| compound | case | theory | remark | Ge 3d5/2 BE (vs. E_vac of the adsorbate-free surface, one-point calibration to experiment) [eV] | Ge 3d5/2 CLS relative to the substrate component [eV] |
|---|---|---|---|---|---|
| bare Ge(100), with buckled dimers (p(2×2)) | surface Ge atom (bonded to 3 Ge, and to Si of the adsorbate; 0.4 Å below the adsorbate-free surface's top heavy atom) beside the adsorbed product of the step SiH3(NiPr2) → SiH3* + NiPr2*, coverage 0.78 per nm² | HSE06 ΔSCF on r2SCAN+rVV10 geometries | its lab check passed, but had no case like this; a 3p hole stands in for the 3d one; the product may have lower forms | 33.70 | -0.12 |